compound, space group, system, method, remark, energy of substitution [eV]
SrZnC2N4, No. 11, "Si atom occupying a C lattice site (site 1 of 2), sublattice concentration 1/8", SevenNet-l3i5 (machine-learned potential), -, 1.8
In2GaAs2Sb, No. 1, "Sn atom occupying a Ga lattice site (next to 3 As and 1 Sb), sublattice concentration 1/6", r²SCAN, -, 0.9
ordered Hf0.75Zr0.25C, No. 123, "Sc atom occupying a Hf lattice site (site 1 of 2), sublattice concentration 1/12", HSE, -, 1.3
Ti6CO2, P-31m, "B substituting for O, 1 in 6", LDA, doubtful: it includes the strain energy of another functional's geometry, 5.8
ordered Cd0.75Zn0.25S, No. 156, "Cu atom occupying a Zn lattice site (site 1 of 2), sublattice concentration 1/6", r²SCAN, -, 2.0
Hf3AlN, No. 63, "Ag atom occupying a Hf lattice site (14-fold site), sublattice concentration 1/18", PET-OMAD-S (machine-learned potential), -, 2.3
copper germanium sulfide (Cu2GeS3), No. 36, "Sn atom occupying a Ge lattice site, sublattice concentration 1/6", LDA, doubtful: it includes the strain energy of another functional's geometry, 0.3
Ti2WMoC3, No. 1, "Sc atom occupying a Ti lattice site (site 2 of 2), sublattice concentration 1/8", HSE, doubtful: it includes the strain energy of another functional's geometry, 0.8
Ga3Al5P5Sb3, No. 25, "Si atom occupying an Al lattice site (site 2 of 5), sublattice concentration 1/10", PBEsol+D3(BJ), doubtful: it includes the strain energy of another functional's geometry, 1.1
4Hb-tantalum diselenide, No. 194, "O atom occupying a Se lattice site (site 2 of 2), sublattice concentration 1/24", MS-PBEl, doubtful: it includes the strain energy of another functional's geometry, -1.8
SnGe4SiN8, No. 82, "In atom occupying a Ge lattice site, sublattice concentration 1/8", HSE, -, 2.3
FeSi-type ruthenium monosilicide, No. 198, "Cd atom occupying a Si lattice site, sublattice concentration 1/16", GGA-PBEsol, -, 3.2
BeZn3Te4, No. 115, "P atom occupying a Te lattice site (next to 2 Be and 2 Zn), sublattice concentration 1/16", r²SCAN, -, 1.2
Pt7Cu, Fm-3m, "Fe substituting for Cu, 1 in 4", MACE-MPA-0 (machine-learned potential), -, -0.4
HfFePdAl, No. 119, "Pb atom occupying an Al lattice site, sublattice concentration 1/8", PET-OMat-S (machine-learned potential), -, 1.9
magnesium silicide (Mg2Si), No. 225, "Pb atom occupying a Mg lattice site, sublattice concentration 1/16", r²SCAN, -, 1.5